Crystal; Symmetry; Functional; Result
Cd2ZrSnO6; R3; r2SCAN; "electron eff. mass (ab plane) 0.31 m_e; me* along c 0.36 m_e"
NaCrHfS4; P2/m; r2SCAN; "electron effective mass me* along the b direction 0.27 m_e; electron effective mass in a direction tilted 21 degrees from the a axis 6.7 m_e; me* at 20° from [101] 22 m_e"
C13H13N3O5; P-1; r²SCAN+rVV10; effective electron mass at 15° to the b* axis 23 m_e
KBa3BiO6; R-3c; r2SCAN; "electron eff. mass (ab plane) 0.58 m_e; me* along c 0.64 m_e"
Li4Y3AsS8; R-3m; r2SCAN; "electron eff. mass (ab plane) 0.45 m_e; me* along c 0.70 m_e"
Cs2Li2HfS4; C2/m; r2SCAN; "electron effective mass me* along the b direction 0.25 m_e; me* along c 0.93 m_e"
Te2O5 (tellurium pentoxide); P2_1; r2SCAN; "electron effective mass in a direction tilted 7 degrees from the a axis 0.56 m_e; electron effective mass me* along the b direction 1.7 m_e; electron m* at 7° relative to the a–b plane normal 4.3 m_e"
C14H10MnN6Ni; C2/m; r²SCAN+rVV10; "electron effective mass me* along the b direction 1.9 m_e; effective mass of electrons at an angle of 7° to the crystallographic c axis 2.1 m_e; effective mass of conduction electrons along a direction inclined 7° to the reciprocal lattice vector a* 9.4 m_e"